Simulation summary

Within r²SCAN+rVV10, tetragonal Hg1 In2 Si1 Te4 [I-42m] is found to have a volume per atom of 30.6 Å3/atom.

orthorhombic C1 Y3 Zn1 [Cmcm] was studied in DFT (PBEsol), where its volume per atom equals 21.8 Å3/atom.